Calculated properties

| formula | case | functional | remark | lowest-formation-energy charge state with the Fermi level at the valence band edge of 4H-SiC [e] | thermodynamically stable charge state with the Fermi level at the 4H-SiC CBM [e] |
|---|---|---|---|---|---|
| La on Si's site near the interface of nitrided SiO2 on the polar faces of 4H-SiC | 2.9 Å deep on the 4H-SiC side of interface 1, nitrided SiO2/Si-face 4H-SiC(0001) | hybrid DFT (HSE06) | one site in one model; shallow levels aren't counted | 2 | -1 |